Formula	System	Theory	Site-projected magnetic moment of the W (atomic spheres) at 164.27 fs [μB]	Site-projected magnetic moment of the W (atomic spheres) at 211.48 fs [μB]	Site-projected magnetic moment of the W (atomic spheres) at 267.52 fs [μB]
initially bare W(110), then modified (added H: 1.2 per nm²)	recoil ejection of W from the surface, kick along the outward normal to the W atom, which has 10 W-W and 1 W-H bonds to the surface and lies 1.10 Å below the highest atom, 0.85 nm² cell at 0 K, one trajectory after a recoil of 11.1 eV	r2SCAN molecular dynamics	4.38	4.49	4.53